Calculated properties

We ran PBEsol on an isolated Al adatom at the B-type step (triangular microfacet) on Cu(111) (remark: the adatom is metastable, as it's lower once it enters or rearranges the surface) and found that its energy at the lower step edge relative to the terrace is -0.876 eV.
We ran r2SCAN on H at a vacancy trap site in cubic Ag (space group Fm-3m, No. 225) (H next to 5 Ag) (remark: rough, from a coarse k-mesh) and found that its trace of the relaxation volume tensor is -4.8 Å3.
We ran r²SCAN+rVV10 on a free-standing (112) slab of tetragonal (P42/nmc) ZrO2 with 8 cation layers (indexed on a 3.6 × 3.6 × 5.2 Å cell, with 3 HF taken up on each face per 37 Å² cell) (remark: not checked against measurements; it may have no barrier to the lower form; only metastable) and found that its mean cation–anion bond length in cation layer 1 (numbered from the surface, average of the two faces) is 2.105 Å, its mean cation–anion bond length in cation layer 2 (numbered from the surface, average of the two faces) is 2.126 Å, its mean cation–anion bond length in cation layer 3 (numbered from the surface, average of the two faces) is 2.135 Å and its mean cation–anion bond length in cation layer 4 (numbered from the surface, average of the two faces) is 2.148 Å.
We ran a mean-field microkinetic model on rev-vdW-DF2 (worse than guessing on published processes) on Mo(110) surface under thermal ALD of Mo with MoOF4, NH3 and H2 supplied in turn (doses: 10 Pa for 2 s then 100 Pa for 10 s then 100 Pa for 10 s, with 5 s purges) (remark: this model missed its lab check; saturation is unsure, as dense layers rebuild the surface; by-products leave only because the model's crowding weakens their binding; self-limited growth, with solid Mo2N favoured) and found that its net Mo gain per ALD cycle at a substrate temperature of 400 °C is 0.92 atoms/nm².
When an O atom (bonded to 2 In and 1 Zn; 2.88 Å from the defect) at an O vacancy (charge 0; the missing O was bonded to 2 In and 1 Ga; nearest metals In at 1.7 Å, In at 1.8 Å, Ga at 2.4 Å, Ga at 3.5 Å and In at 3.7 Å) in amorphous InGaZnO4 generated with a cooling rate of 270 K/ps is calculated with r2SCAN (remark: such values missed their lab check; a learned potential made the glass; includes a lasting rearrangement of the glass), the electric quadrupole coupling constant C_Q of the O-17 nucleus is -5.65 MHz and the electric field gradient asymmetry parameter is 0.68.
We ran LDA on r²SCAN+rVV10 geometries on a freestanding (001)-oriented monoclinic Hf0.5Zr0.5O2 (P21/c) thin film with a thickness of 6 cation layers (Hf and Zr in alternate planes, with 1 × (O replaced by 2 Cl) on each face per 27 Å² cell) (remark: not checked against measurements) and found that its surface energy per unit area (mean of both faces, relative to the crystal and free HCl and H2O at 0 K) is 0.66 J m⁻², its ΔE vs. bulk m-phase (P21/c) and free HCl and H2O at 0 K is 182.2 meV per cation, its ΔE_bulk of the parent phase relative to the m-phase (P21/c) is 0.3 meV per cation, its reaction energy relative to the bare film per O replaced by 2 Cl, consuming HCl and releasing H2O (negative if favorable) is -2.073 eV and its abs. face-to-face vacuum-level offset is 0.37 eV.
When the isolated neutral Ga–Ru diatomic system (lowest electronic state found, spin-unrestricted) is calculated with scalar-relativistic r²SCAN, the net unpaired electron count at an internuclear distance of 0.3 Å is 1, the net unpaired electron count at an internuclear distance of 0.35 Å is 3, the net unpaired electron count at an internuclear distance of 0.4 Å is 3, the net unpaired electron count at an internuclear distance of 0.45 Å is 3, the net unpaired electron count at an internuclear distance of 0.5 Å is 1 and the net unpaired electron count at an internuclear distance of 0.6 Å is 1.
When the gas-phase reaction Hdmap → CH3N(CH3)CH2CHCH2 + H2O (Hdmap: 1-dimethylamino-2-propanol) is calculated with transition-state theory on r²SCAN-D4//PBE0-D3(BJ) with Lindemann falloff (remark: the same calculation in ωB97M-V missed its lab check on main-group rates), the common logarithm of the gas-phase rate coefficient in s⁻¹ at 300 °C, N2 pressure 100 Pa is -10.2.